Computed values

Ca-doped tetragonal (P42/nmc) Hf0.5Zr0.5O2 with Ca on 3.12% of cation sites and compensating vacancies on 1.56% of O sites, clamped to the polar phase's (001) plane at -1% biaxial strain, in its own lowest orientation, one quasi-random Zr16Hf15CaO63 cell by r2SCAN+rVV10 => effective coordination number of Ca 6.7, mean bond length of Ca 2.310 Å, effective coordination number of Hf 6.5, mean bond length of Hf 2.127 Å, effective coordination number of Zr 6.7, mean bond length of Zr 2.152 Å
Pca2₁ ZrO2 with 3.12% Ca on cation sites, compensated by vacancies on 1.56% of O sites, clamped to the polar phase's (001) plane at -2% biaxial strain, in its own lowest orientation, one quasi-random Zr31CaO63 cell by r2SCAN+rVV10 => effective coordination number of Ca 5.9, mean bond length of Ca 2.298 Å, effective coordination number of Zr 6.6, mean bond length of Zr 2.141 Å, effective coordination number of O 3.4, mean bond length of O 2.142 Å
monoclinic P21/c HfO2 with 3.12% cation-site Ca doping and 1.56% of O sites vacant for charge compensation, clamped to the polar phase's (111) plane at -2% biaxial strain, in its own lowest orientation, one quasi-random Hf31CaO63 cell by r2SCAN+rVV10 (remark: the monoclinic phase is strongly distorted) => effective coordination number of Ca 5.7, mean bond length of Ca 2.254 Å, effective coordination number of Hf 6.3, mean bond length of Hf 2.108 Å, effective coordination number of O 3.3, mean bond length of O 2.113 Å